Within r2SCAN+rVV10, a gain peak (mostly the wag of NH2 bonded to Al and N) in the infrared difference spectrum (after less before, reacting groups only, field normal to the surface, 20 cm-1 line width) of the step N2H4(g) → N2H3* + H* (at two bonded surface atoms (bare Al and bare N)) on clean AlN(10-10) (cell area 1.2 nm²) (remark: the product may have lower forms) is found to have a harmonic vibrational frequency of 1196 cm^-1.
The reaction Si-H* + SiH4 → Si-SiH3* + H2 on Si0.5Ge0.5(100)-(2×1), with one H on each dimer atom (1.22 nm² cell) was studied in optB88-vdW//r2SCAN+rVV10 (remark: r2SCAN+rVV10 missed its lab check on barriers; one random arrangement of the alloy; other bonds change too), where its activation barrier relative to the adsorbed state equals 2.12 eV and its saddle-point energy relative to the isolated reactants equals 1.85 eV.
N on As's site in zinc-blende InAs (F-43m) (neutral) was studied in HSE06, where its radial distance R of the 4 nearest In atoms from N equals 2.28 Å and its radial force constant kr between N and each of its 4 nearest In neighbours equals 4.0 eV/Å².
gaseous PO2I (name: iododioxophosphorus) was studied in ωB97M-V//ωB97X-D3(BJ), where its I 5p character of the vertically ionized orbital equals 87 %, its O 2p character of the vertically ionized orbital equals 12 % and its r.m.s. radius of the orbital that loses an electron on vertical ionisation equals 1.7 Å.
gaseous Ta2Br10 in the saturated vapor over solid Ta2Br10 (molecular crystal, space group C2/m, 3 formula units per primitive cell) was studied in rev-vdW-DF2 (remark: this method missed its lab check on differences between like compounds; melting and decomposition are ignored; this functional's sublimation energies depend on the pseudopotentials), where its yi at T_sat(1 Torr) equals 1.3e-05.
Within rev-vdW-DF2//r2SCAN+rVV10, CH4(ads) on a-HfO2, OH site density 6.7 /nm² (molecularly adsorbed at 0.84 per nm²) (remark: not checked against measurements; one small patch, and a learned potential made the glass) is found to have an adsorption energy, negative when adsorption is favourable of -0.24 eV.
solid Cu(C8H15N2)2 (C8H15N2 has SMILES CC[N-]C(C)=CC(C)=NC) (molecular crystal, space group P-1, 4 formula units per primitive cell) was studied in PBE0-D4//rev-vdW-DF2 (remark: the same calculation in rev-vdW-DF2 missed its lab check on differences between like compounds), where its electronic energy change on sublimation (no vibrational terms) equals 114.7 kJ mol⁻¹, its heat of sublimation at 298 K (approximated as static energy − 2RT) equals 109.7 kJ mol⁻¹ and its DFT-D4 dispersion term in the electronic sublimation energy equals 130.5 kJ mol⁻¹.
An O atom (bonded to 1 In, 1 Ga and 2 Zn; 3.51 Å from the defect) at interstitial H (charge -1; as H on metal; nearest metals Ga at 1.6 Å, Ga at 2.4 Å, Zn at 2.5 Å, Zn at 3.0 Å and In at 3.5 Å) in amorphous indium gallium zinc oxide with an atomic ratio of In:Ga:Zn = 2:2:1 was studied in r²SCAN (remark: such values missed their lab check; a learned potential made the glass; usually not the lowest form at this charge; includes a lasting rearrangement of the glass), where its ¹⁷O quadrupole coupling C_Q (eQV_zz/h) equals 2.24 MHz and its EFG asymmetry parameter η equals 0.17.
tetragonal (P42/nmc) ZrO2 with Ga on 6.25% of the cation sites and Ta on 6.25% of the cation sites (stress-free, one quasi-random Zr28Ga2Ta2O64 cell) was studied in LDA (remark: not checked against measurements), where its smallest pseudocubic lattice constant equals 5.011 Å, its length of the middle pseudocubic axis equals 5.019 Å and its maximum pseudocubic lattice parameter equals 5.128 Å.
Within r2SCAN+rVV10, an isolated slab with 6 metal-atom layers built from bulk ferroelectric Pca21 ZrO2 in the (010) orientation (polar axis [001], F-substituted surfaces, 1 O per 27 Å² on each face exchanged for 2 F apiece) (remark: not checked against measurements) is found to have a surface energy per unit area (mean of both faces, relative to the crystal and free HF and H2O at 0 K) of 0.5 J/m², an energy with respect to the bulk monoclinic (P21/c) phase and isolated HF and H2O molecules at 0 K of 173.9 meV per cation, an E(parent bulk) − E(monoclinic P21/c bulk) of 34.8 meV per cation, a substitution energy per O replaced with 2 F, relative to the clean slab, with HF as reactant and H2O as by-product (negative if exothermic) of -2.668 eV, a vacuum-level difference ΔE_vac between the two sides (absolute value) of 0.00 eV and an ionization energy shift with respect to the bare film (referenced to the bulk band edge, average of both faces) of 1.21 eV.
An ordered monolayer of the thiol C12H26S (R-SH → RS* + ½ H2, R = dodecyl) on bare Au(111) was studied in r2SCAN+rVV10 on rev-vdW-DF2 geometries (remark: not checked against measurements; without the metal adatoms that real thiolates bind; without the herringbone reconstruction; a small difference, which magnifies errors), where its reaction energy ΔEr per molecule inserted into the monolayer (from 3.92 to 4.58 molecules/nm², negative if downhill) equals -1.7 eV and its reaction energy ΔEr per molecule inserted into the monolayer (from 4.58 to 5.49 molecules/nm², negative if downhill) equals -0.6 eV.
the gas-phase dissociative electron attachment e⁻ + ZrF4(OMe2) → ZrF4⁻ + Me2O was studied in r2SCAN-D4//ωB97X-D3(BJ) (remark: not checked against measurements), where its thermochemical threshold at 0 K equals 0.26 eV.